Simulation summary

Calculations on the yttrium bismuth phosphide Y3BiP2 in P-3m1 with r2SCAN+rVV10 yield an ε′(633 nm) of 8.0 and an imaginary relative permittivity (2nk) at 633 nm of 13.

With DFT (r2SCAN), we obtain for intermetallic La3Cu3Ga in Cmcm an ε′(633 nm) of -8.5 and an imaginary relative permittivity (2nk) at 633 nm of 19.

Calculations on intermetallic AgAu2 in I41/amd with DFT (r2SCAN) yield an ε′(633 nm) of -14 and an imaginary relative permittivity (2nk) at 633 nm of 2.1.

With DFT (r2SCAN), we obtain for intermetallic MgIrIn2 in Cmcm an ε′(633 nm) of -2.9 and an imaginary relative permittivity (2nk) at 633 nm of 14.

With DFT (r2SCAN), we obtain for the magnesium palladium silicide MgPd6Si4 in P-6m2 an ε′(633 nm) of -0.67 and an imaginary relative permittivity (2nk) at 633 nm of 14.

Calculations on intermetallic Pt3Al2 in I4/mmm with DFT (r2SCAN) yield an ε′(633 nm) of -7.7 and an imaginary relative permittivity (2nk) at 633 nm of 9.7.

With DFT (r2SCAN), we obtain for the copper magnesium telluride Cu3MgTe4 in P-43m an ε′(633 nm) of -2.4 and an imaginary relative permittivity (2nk) at 633 nm of 1.5.

With DFT (r2SCAN), we obtain for Y4NiCu3 in Pm an ε′(633 nm) of -5.9 and an imaginary relative permittivity (2nk) at 633 nm of 15.

With DFT (r2SCAN), we obtain for LaNiRhGaP in P4/nmm an ε′(633 nm) of -1.4 and an imaginary relative permittivity (2nk) at 633 nm of 18.

With DFT (r2SCAN), we obtain for TiPd2Pt3 in Cmmm an ε′(633 nm) of 0.95 and an imaginary relative permittivity (2nk) at 633 nm of 44.

Calculations on Ru2Ir3 in C2/c with DFT (r2SCAN) yield an ε′(633 nm) of 1.3 and an imaginary relative permittivity (2nk) at 633 nm of 36.

With DFT (r2SCAN), we obtain for intermetallic Zr2V3Mn in R-3m an ε′(633 nm) of -7.7 and an imaginary relative permittivity (2nk) at 633 nm of 30.

Calculations on BaGe in I41/amd with DFT (r2SCAN) yield an ε′(633 nm) of 8.1 and an imaginary relative permittivity (2nk) at 633 nm of 13.

With DFT (r2SCAN), we obtain for intermetallic Mn6FeRu in Cmmm an ε′(633 nm) of 7.0 and an imaginary relative permittivity (2nk) at 633 nm of 28.

Calculations on intermetallic YCo3Ni2 in P6/mmm with DFT (r2SCAN) yield an ε′(633 nm) of -5.9 and an imaginary relative permittivity (2nk) at 633 nm of 23.

Calculations on TaNb14Al in P4/mmm with DFT (r2SCAN) yield an ε′(633 nm) of -11 and an imaginary relative permittivity (2nk) at 633 nm of 19.